First-principles data

| crystal | system | theory | remark | ZPE-uncorrected reaction energy (electronic energies only) [eV] | thermodynamic driving force as ΔG of reaction at 200 °C, each gas at 1 bar [eV] | thermodynamic driving force as ΔG of reaction at 300 °C, each gas at 1 bar [eV] | thermodynamic driving force as ΔG of reaction at 400 °C, each gas at 1 bar [eV] |
|---|---|---|---|---|---|---|---|
| reaction MoH2Cp2(g) + 2 NH3(g) → Mo(s) + 4 C2H4(g) + 2 HCN(g) | - | optB88-vdW//rev-vdW-DF2 | this method missed its lab check, putting depositions too far uphill | 3.68 | 0.87 | 0.32 | -0.22 |
| reaction Ru(cod)(CO)3(g) + 2 HCHO(g) → Ru(s) + 4 C2H2(g) + 5 CO(g) + 4 H2(g) | cod: 1,5-cyclooctadiene | optB88-vdW//rev-vdW-DF2 | this method missed its lab check, putting depositions too far uphill | 12.82 | 4.35 | 2.87 | 1.37 |
| reaction Rh(EtCp)(chd)(g) + 39/2 O3(g) → Rh(s) + C6H6(g) + 7 CO2(g) + 39/2 O2(g) + 11/2 H2O(g) | chd: 1,3-cyclohexadiene | r2SCAN+rVV10//rev-vdW-DF2 | this method missed its lab check, putting depositions too far uphill | -75.49 | -83.90 | -85.72 | -87.49 |